Calculated properties

HgBa2Ca2Cu3O8 (space group P4/mmm), +0.8% strain applied along the [100] axis
functional: GGA-PBEsol
E_strain: 0.380 meV atom⁻¹
longitudinal stress in uniaxial tension (+) or compression (−): 1.214 GPa

TiMo (space group Cmmm), sheared by +2.25% between the [100] and [010] axes
functional: EAM (force field)
remark: doubtful: it relaxed to a cell whose proportions differ from the given one's by over 8%
E_strain: 2.435 meV atom⁻¹
shear stress σs: 2.101 GPa

Pt3PdZn4 (space group Pmm2), +2.25% biaxial strain parallel to (001)
functional: SevenNet-l3i5 (machine-learned potential)
E_strain: 3.979 meV atom⁻¹
average in-plane normal stress (+ tensile, − compressive): 1.812 GPa

Mg4Zn3O7 (space group R3m), +1% biaxial strain parallel to (0001)
functional: GGA-PBE
E_strain: 2.244 meV atom⁻¹
average in-plane normal stress (+ tensile, − compressive): 3.439 GPa

TiSi2O6 (space group C222), -2% biaxial strain parallel to (001)
functional: GGA-PBE
E_strain: 4.581 meV atom⁻¹
average in-plane normal stress (+ tensile, − compressive): -2.179 GPa

PtS (space group P42/mmc), +3% biaxial strain parallel to (100)
functional: LDA
E_strain: 29.71 meV atom⁻¹
average in-plane normal stress (+ tensile, − compressive): 8.621 GPa

Pt2Cu3Al5 (space group P4/mmm), +0.75% biaxial strain parallel to (001)
functional: EAM (force field)
remark: doubtful: it relaxed to a cell whose proportions differ from the given one's by over 8%
E_strain: 0.586 meV atom⁻¹
average in-plane normal stress (+ tensile, − compressive): 0.846 GPa

CoCuIn3 (space group P3m1), -1% biaxial strain parallel to (11-20)
functional: MACE-MPA-0 (machine-learned potential)
E_strain: 1.856 meV atom⁻¹
average in-plane normal stress (+ tensile, − compressive): -1.634 GPa

wurtzite MgTe (space group P63mc), -3% biaxial strain parallel to (10-10)
functional: PET-MAD-S 1.6 (machine-learned potential)
E_strain: 9.938 meV atom⁻¹
average in-plane normal stress (+ tensile, − compressive): -1.573 GPa

Zn2In2S5, two-dimensional structure, under an in-plane biaxial strain of +3%
functional: GGA-PBE
E_strain: 11.16 meV atom⁻¹
average in-plane stress σ2D (+ tensile, − compressive): 4.360 N/m

Sn2AsBr (space group Amm2), +3% strain applied along the [100] axis
functional: rev-vdW-DF2
E_strain: 2.820 meV atom⁻¹
longitudinal stress in uniaxial tension (+) or compression (−): 1.188 GPa

PdNi3Si4 (space group Pm), +1% biaxial strain parallel to (001)
functional: PET-OMat-S (machine-learned potential)
E_strain: 1.797 meV atom⁻¹
average in-plane normal stress (+ tensile, − compressive): 2.178 GPa

Al2NP (space group P3m1), sheared by +4.5% between the [0001] and [1-100] axes
functional: PET-OMat-S (machine-learned potential)
E_strain: 4.575 meV atom⁻¹
shear stress σs: 2.154 GPa

HfPtSi2 (space group Pmc21), -3.6% biaxial strain parallel to (010)
functional: PET-OMat-S (machine-learned potential)
E_strain: 25.67 meV atom⁻¹
average in-plane normal stress (+ tensile, − compressive): -7.231 GPa

CdHg3Te4 (space group P-4m2), +3% shear strain between [100] and [001]
functional: Stillinger-Weber (force field)
E_strain: 1.791 meV atom⁻¹
shear stress σs: 0.554 GPa

zinc-blende BP (space group F-43m), +2.4% biaxial strain parallel to (110)
functional: GGA-PBEsol
E_strain: 17.29 meV atom⁻¹
average in-plane normal stress (+ tensile, − compressive): 9.731 GPa